1. tetragonal Zn<sub>2</sub>SiS<sub>4</sub> (space group I-4): r2SCAN shear modulus 33 GPa, Young's modulus 82 GPa
2. RbInMo2O8 (space group P-3m1): r2SCAN shear modulus 18 GPa, Young's modulus 45 GPa